DFT results

crystal & space group & method & isotropic Eliashberg T_c (r2SCAN) [K] \\
\hline
SrAg₂Si₂ & I4/mmm, tetragonal & isotropic Eliashberg theory in r²SCAN & 0.0 \\